Computed values

[PBEsol] VTa₄NbC₆ (No. 164) (remark: without LO-TO splitting): highest Γ-point phonon frequency = 691 cm^-1
[MACE-MPA-0 (machine-learned potential)] ordered Ta₀.₅Nb₀.₅TiC (No. 156) (remark: without LO-TO splitting): highest Γ-point phonon frequency = 549 cm^-1
[r2SCAN] LaZr₂Ir₂ (No. 139) (remark: without LO-TO splitting): highest Γ-point phonon frequency = 225 cm^-1
[PBEsol] ordered GaAs₀.₄Sb₀.₆ (No. 166) (remark: without LO-TO splitting): highest Γ-point phonon frequency = 154 cm^-1